Calculated properties

Y₂PbTe₄ (001) surface (space group No. 12), 20.4 Å thick; BEEF-vdW (remark: doubtful: it includes the strain energy of another functional's geometry); surface formation energy 0.68 J m-2